The point defect B_{i}^{×} in AlSc3O (space group Pm-3m) (40-atom supercell) was studied in sX-LDA, where its density of states N(E) averaged over approximately E_F ± 0.4 eV equals 0.576 states/eV per atom.
CsRbCa2H6 (space group Fm-3m) was studied in DFT-HSE06, where its transverse sound velocity v_t of the polycrystalline aggregate equals 2.757 km/s and its θ_D from the mean sound velocity equals 338.3 K.
Within DFT-HSE06, Sr2TaNbN2O4 (space group I4) is found to have a θ_D from the mean sound velocity of 516.0 K.
SnGaPt4Y4 (space group P4/m) was studied in DFT-PBEsol, where its ΔE_f equals -1.1 eV per atom.